Computed values

CsTlClI (space group P4mm), (110) surface, 3.5 Å film by PBEsol (remark: doubtful: it includes the strain energy of another functional's geometry) → surface energy 0.14 J/m²
(010)-oriented monoclinic Bi₃SbSe₂Te₄ surface (space group Cm, monoclinic), 6.4 Å film by PBEsol → work function 4.40 eV
monoclinic ordered Sn₀.₅Si₀.₅O₂ (space group P2₁, monoclinic), P dopant on an O site (site 1 of 4), 1 in 16 by BLYP (remark: doubtful: it includes the strain energy of another functional's geometry) → substitution energy 4.25 eV
(112̄0)-oriented rhombohedral CsCrS₂ surface (space group R3̄m, rhombohedral), 7.3 Å film by PBE → computed band gap 0.19 eV
tetragonal YTi₂Ga₄ (space group I4/mmm, tetragonal), neutral Ga vacancy, 28-atom cell by LDA → mean outward shift of the defect site's first shell of neighbours -0.028 Å, largest shift of a host atom 0.159 Å
monoclinic ordered WS₁.₅Se₀.₅ (space group Cm, monoclinic), atomically thin sheet, 1 layer by HSE06@PBE → computed band gap 2.31 eV
tetragonal WMoGeSi₃ (space group P4mm, tetragonal), neutral Ge antisite on the Mo site, 24-atom cell by PBE → density of states within about 0.4 eV of the Fermi level 0.301 states/eV per atom
rhombohedral In₂Ga₂As₃Sb (space group R3m, rhombohedral), Mg dopant on an In site (next to 4 As), 1 in 8 by PBEsol → lattice constant a 4.221 Å, lattice constant c 41.69 Å, mean distance from the doped site to its 4 nearest neighbours 2.563 Å, change in volume per atom -0.506 %